DFT results

[AsCl<sub>2</sub>(OH)](aq), singlet trigonal-pyramidal species by ωB97M-V/SMD//B3LYP-D4 with no outer waters => smallest Wiberg bond order among the As–Cl bonds 0.82, max Wiberg BO for As–Cl bonds 0.88, arsenic–hydroxo Wiberg bond order (WBO) 0.86